{"compound": "N,N'-diisopropyl-N'',N''-dimethylguanidine adsorbed on hydroxylated α-Al2O3(0001), with 15.3 bridging OH per nm²", "system": "associative (non-dissociative) adsorption at 0.73 nm⁻²", "method": "r2SCAN+rVV10", "shortest H···N hydrogen-bond distance (surface O-H donor) [Å]": 2.10, "maximum adsorption-induced C–N bond length change [Å]": 0.016}
{"compound": "EtOH adsorbed on α-cristobalite SiO2(101) with 2.4 OSiMe3 and 2.4 OH per nm²", "system": "coverage 0.61 per nm², intact", "method": "r2SCAN+rVV10", "remark": "one of several forms of this termination", "shortest donor-H-to-acceptor distance in O-H···O hydrogen bonds from the surface [Å]": 1.70}